Calculated properties

rev-vdW-DF2 gives PbGe3SSeTe2 (Pmm2) (remark: doubtful: it includes the strain energy of another functional's geometry) an excess enthalpy over a mechanical mixture of Pmm2 Pb4SSeTe2 and Pmm2 Ge4SSeTe2 of 6.661 meV/atom. optB88-vdW gives ordered PbGeS0.5Se0.5Te (Pmm2) (remark: doubtful: it includes the strain energy of another functional's geometry) an excess enthalpy over a mechanical mixture of Pmm2 Pb4SSeTe2 and Pmm2 Ge4SSeTe2 of 36.38 meV/atom.